First-principles data

- Rb2Eu2SbAs (P4mm): r2SCAN+rVV10 shifted to the HSE06 gap ordinary refractive index at 589 nm 2.10, index of refraction along c at a wavelength of 589 nm 2.35
- NH5AlBP2O9 (P2_1/c): r2SCAN shifted to the HSE06 gap n (E ∥ b, λ = 589 nm) 1.56, principal refractive index at 589 nm (36° from a) 1.56, principal refractive index at 589 nm (axis inclined 21° to c) 1.57
- C18H19NO (P-1): r2SCAN+rVV10 shifted to the HSE06 gap principal refractive index at 589 nm (axis inclined 43° to c) 1.61, principal refractive index at 589 nm (55° from b) 1.86, principal refractive index at 589 nm (35° from b) 1.96
- Tl2MnCl3F (Immm): r2SCAN+U+rVV10 shifted to the HSE06 gap index of refraction along a at a wavelength of 589 nm 2.06, n (E ∥ b, λ = 589 nm) 2.10, index of refraction along c at a wavelength of 589 nm 2.08
- Li2PbMoCl8 (P-1): r2SCAN+U+rVV10 shifted to the HSE06 gap principal refractive index at 589 nm (28° from a) 1.83, principal refractive index at 589 nm (axis inclined 47° to c) 2.01, principal refractive index at 589 nm (39° from b) 2.17
- NpLuO4 (R-3m): r2SCAN shifted to the HSE06 gap ordinary refractive index at 589 nm 2.35, index of refraction along c at a wavelength of 589 nm 2.40
- SrGa2O4 (P21): r2SCAN shifted to the HSE06 gap principal refractive index at 589 nm (axis inclined 14° to c) 1.74, n (E ∥ b, λ = 589 nm) 1.77, principal refractive index at 589 nm (18° from a) 1.77
- NaLiNb2Te4 (P-3m1): r2SCAN shifted to the HSE06 gap ordinary refractive index at 589 nm 4.38, index of refraction along c at a wavelength of 589 nm 3.25
- Li2TlPS4 (I-42m): r2SCAN shifted to the HSE06 gap ordinary refractive index at 589 nm 2.43, index of refraction along c at a wavelength of 589 nm 2.40
- Fe3OF5 (P1): r2SCAN+U shifted to the HSE06 gap principal refractive index at 589 nm (20° from b) 1.71, principal refractive index at 589 nm (22° from a) 1.77, principal refractive index at 589 nm (axis inclined 12° to c) 1.91
- NaTlRuBr6 (C2): r2SCAN+rVV10 shifted to the HSE06 gap principal refractive index at 589 nm (38° from a) 2.21, principal refractive index at 589 nm (axis inclined 40° to c) 2.48, n (E ∥ b, λ = 589 nm) 2.90
- NpNa2CsO5 (Immm): r2SCAN shifted to the HSE06 gap index of refraction along a at a wavelength of 589 nm 1.94, n (E ∥ b, λ = 589 nm) 1.97, index of refraction along c at a wavelength of 589 nm 1.97
- Cs4Ga2Se5 (P-1): r2SCAN+rVV10 shifted to the HSE06 gap principal refractive index at 589 nm (39° from b) 2.13, principal refractive index at 589 nm (26° from a) 2.16, principal refractive index at 589 nm (axis inclined 36° to c) 2.25
- Y2CaH8 (Immm): r2SCAN shifted to the HSE06 gap index of refraction along a at a wavelength of 589 nm 3.11, n (E ∥ b, λ = 589 nm) 3.17, index of refraction along c at a wavelength of 589 nm 2.72
- Fr2RaNb2O7 (C2/m): r2SCAN shifted to the HSE06 gap RI at 589 nm (almost normal to the bc plane) 2.04, n (E ∥ b, λ = 589 nm) 2.11, principal refractive index at 589 nm (axis inclined 9° to c) 2.17
- Cu2Sr2TeO6Br2 (P2_1/c): r2SCAN shifted to the HSE06 gap principal refractive index at 589 nm (21° from a) 1.80, principal refractive index at 589 nm (axis inclined 26° to c) 1.86, n (E ∥ b, λ = 589 nm) 1.96
- KCuHgS2 (P2/c): r2SCAN+rVV10 shifted to the HSE06 gap principal refractive index at 589 nm (25° from a) 2.41, n (E ∥ b, λ = 589 nm) 2.42, principal refractive index at 589 nm (axis inclined 10° to c) 2.61
- InRbP2Se7 (C2): r2SCAN+rVV10 shifted to the HSE06 gap principal refractive index at 589 nm (axis inclined 9° to c) 2.63, n (E ∥ b, λ = 589 nm) 2.73, RI at 589 nm (almost normal to the bc plane) 2.87
- H3OF (Pnma): r2SCAN+rVV10 shifted to the HSE06 gap index of refraction along a at a wavelength of 589 nm 1.37, n (E ∥ b, λ = 589 nm) 1.44, index of refraction along c at a wavelength of 589 nm 1.41
- PtPdAgO4 (Imma): r2SCAN shifted to the HSE06 gap index of refraction along a at a wavelength of 589 nm 3.60, n (E ∥ b, λ = 589 nm) 3.66, index of refraction along c at a wavelength of 589 nm 4.73
- Ba4GeSiS8 (Pmc2_1): r2SCAN+rVV10 shifted to the HSE06 gap index of refraction along a at a wavelength of 589 nm 2.33, n (E ∥ b, λ = 589 nm) 2.27, index of refraction along c at a wavelength of 589 nm 2.33
- HgK2Se2 (C2/m): r2SCAN+rVV10 shifted to the HSE06 gap n (E ∥ b, λ = 589 nm) 1.85, principal refractive index at 589 nm (16° from a) 1.87, principal refractive index at 589 nm (axis inclined 33° to c) 2.52
- Ti2LiN3 (Immm): r2SCAN shifted to the HSE06 gap index of refraction along a at a wavelength of 589 nm 4.70, n (E ∥ b, λ = 589 nm) 4.02, index of refraction along c at a wavelength of 589 nm 3.99
- La2BiH3 (C2/m): r2SCAN shifted to the HSE06 gap + SOC principal refractive index at 589 nm (14° from a) 3.19, n (E ∥ b, λ = 589 nm) 3.19, principal refractive index at 589 nm (axis inclined 39° to c) 3.66